DFT results

| crystal | space group | case | functional | result |
|---|---|---|---|---|
| Na₂Co₅Mo₄O₁₆Cl₄ | P1̄, triclinic | - | HSE | calculated least direct gap 3.52 eV |
| ScRu₂Sn | P4/mmm, tetragonal | recoil-free γ-ray resonance absorption by ruthenium-99 | r²SCAN | isomer shift against Ru metal (Ru) -0.52 mm/s; quadrupole coupling (Ru) -0.28 mm/s; field gradient Vzz (Ru) -3.58 ×10²¹ V/m²; field gradient's asymmetry (Ru) 0.00 |
| ZrTaB3 | Cmcm | - | r²SCAN | formation energy -0.96 eV per atom |
| NaLaNiWO6 | P21/m | - | r2SCAN+U | mean electron effective mass 6.30 electron masses |